With PBEsol, we obtain for gallium on the zinc site (GaZn) (site 2 of 5) in STe4Zn5 (space group R3m) (sublattice concentration 1/20) a substitutional energy of 0.75 eV.

Calculations on the (11-20) surface of ScInN2 (space group R-3m) (8.1 Å film) with PBEsol yield a γ_surf of 2.24 J m-2.

With PBEsol+D3(BJ), we obtain for the (11-20) surface plane of AlGaPSb (space group P3m1) (8.2 Å thick layer) (remark: doubtful: it includes the strain energy of another functional's geometry) a γ_surf of 0.74 J m-2.

With RPBE, we obtain for TiTaSi4 (space group F222) a density of states within about 0.2 eV of the Fermi energy of 0.254 states/eV per atom.